[r²SCAN] InGaZnO4 in a low-density amorphous state at 5.24 g/cm³, O atom (bonded to 2 In and 1 Ga; 2.33 Å from the defect) at an O vacancy (charge +2; the missing O was bonded to 2 In and 2 Zn; nearest metals In at 2.4 Å, Zn at 2.4 Å, Zn at 2.5 Å, In at 2.7 Å and Ga at 3.4 Å) (remark: not checked against measurements; a learned potential made the glass; without the cell's charged background, about 0.2 eV higher per unit of positive charge; with the core hole its sign may differ): initial-state O 1s core-level binding energy shift relative to the O average in the defect-free film = 0.50 eV, initial-state chemical shift of the O 1s XPS binding energy from the same atom's defect-free value = 0.42 eV